Compound & Symmetry & System & Functional & Remark & Result \\
\hline
zirconium tantalum aluminum carbide Zr3Ta2AlC2 & P3m1 & (11-20) face, 7.9 Å thick film & DFT-r2SCAN & - & calculated E_g 0.00 eV \\
potassium lithium bismuth oxide KLi6BiO6 & R-3m & - & HSE12s & doubtful & calculated widest band gap in the vicinity of the Fermi level 3.353 eV \\